DFT (r2SCAN) predicts that YPb2SbO6 in Fm-3m, No. 225 has an energy offset between the first and second valence bands of 0.00 eV.
DFT (r2SCAN) predicts that yttrium borate in Cmcm, No. 63 has an energy offset between the first and second valence bands of 0.00 eV.
r2SCAN+rVV10 gives potassium zinc antimonide (KZnSb) in P63/mmc, No. 194 an energy offset between the first and second valence bands of 0.00 eV.
r2SCAN+rVV10 predicts that Cs2KIrCl6 in Fm-3m has an energy offset between the first and second valence bands of 0.00 eV.
DFT (r2SCAN) gives Li2GeO3 in C2/m an energy offset between the first and second valence bands of 0.06 eV.
DFT (r2SCAN) predicts that calcium yttrium protactinium nitride (Ca2YPaN4) in P2/m, No. 10 has an energy offset between the first and second valence bands of 0.17 eV.
DFT (r2SCAN) gives calcium platinum nitride (Ca8PtN4) in F-43m, No. 216 an energy offset between the first and second valence bands of 1.10 eV.
r2SCAN+rVV10 gives tellurium disulfide in C2, No. 5 an energy offset between the first and second valence bands of 0.93 eV.
DFT (r2SCAN) predicts that lutetium copper sulfide (LuCuS2) in P3m1, No. 156 has an energy offset between the first and second valence bands of 0.00 eV.
r2SCAN+rVV10 predicts that cesium sodium lithium antimonide (CsNaLiSb) in P21/m, No. 11 has an energy offset between the first and second valence bands of 0.19 eV.
r2SCAN+rVV10 gives sulphur trioxide in Ama2, No. 40 an energy offset between the first and second valence bands of 0.07 eV.
r2SCAN+rVV10 predicts that ordered FrBr0.5Cl3.5 in I4/mmm, No. 139 has an energy offset between the first and second valence bands of 0.09 eV.